InPdPt [#12] was studied in PET-OMAD-S (machine-learned potential), where its shear modulus (Hill average) equals 50.37 GPa, its Young's modulus (Hill average) equals 137.3 GPa, its Poisson's ratio (Hill average) equals 0.363, its longitudinal speed of sound in a polycrystal equals 4.068 km/s, its transverse speed of sound in a polycrystal equals 1.886 km/s and its elastic Debye temperature equals 249.6 K.